DFT results

AuMg$_{4}$As$_{3}$ [P$\bar{6}$m2] / LDA / N(E) within ~0.2 eV of E$_{F}$ 0.297 states/eV per atom
MnCoNi$_{4}$Al$_{4}$ [P4mm] / PBE / N(E) within ~0.2 eV of E$_{F}$ 0.489 states/eV per atom / spin polarization near E$_{F}$ 4.34 % / maximum spin magnetic moment on a single atom 3.237 μB
VTa3P4 [Pmm2] / LDA / N(E) within ~0.2 eV of E$_{F}$ 0.200 states/eV per atom
MgRuO$_{3}$ [R$\bar{3}$] / r2SCAN+rVV10 / N(E) within ~0.2 eV of E$_{F}$ 0.270 states/eV per atom / spin polarization near E$_{F}$ -100 % / maximum spin magnetic moment on a single atom 1.554 μB
AuAg$_{2}$Cu$_{3}$ [Fmm2] / LAK (remark: doubtful) / N(E) within ~0.2 eV of E$_{F}$ 0.242 states/eV per atom
B32 LiIn / PBE+D3(BJ) (remark: doubtful) / N(E) within ~0.2 eV of E$_{F}$ 0.196 states/eV per atom
Si$_{7}$C [P$\bar{4}$3m], under +1.8% shear between [110] and [001] / PBE / N(E) within ~0.2 eV of E$_{F}$ 0.051 states/eV per atom
CaFe$_{2}$P$_{2}$ [I4/mmm] / r²SCAN / N(E) within ~0.2 eV of E$_{F}$ 0.365 states/eV per atom